Calculated properties

r2SCAN+D3(BJ)-ATM run on Ti2AlC in R3m, (11-20) surface, 6.1 Å film finished: specific surface energy = 2.72 J/m^2